Calculated properties

Formula & Case & Method & Remark & Result \\
\hline
reaction Co(iPr-amd)2* → Co(CH3CH(CH3)NC(CH3)NC(CH3)CH3)(iPr-amd)* + H* on Co/Si-terminated CoSi(100) & iPr-amd: N,N'-diisopropylacetamidinate & optB88-vdW//rev-vdW-DF2 & this method puts whole depositions too far uphill; close to its periodic image, so may depend on the cell's size & ΔE$_{rxn}$ (species adsorbed separately) 0.47 eV \\
MoOI2 adsorbed on Mo(110) precovered with 10.7 O per nm² & 1.12 nm² cell & RPBE//rev-vdW-DF2 & the same calculation in rev-vdW-DF2 missed its lab check on clean surfaces; the layer rearranges into a higher form than its reference, and a lower one may exist; an adsorbed state may be short-lived; the layer has a lower arrangement that the search missed & adsorption energy ΔE$_{ads}$ (exothermic negative) -1.60 eV; ΔE$_{ads}$ relative to the clean surface (positive = weaker adsorption) 2.58 eV \\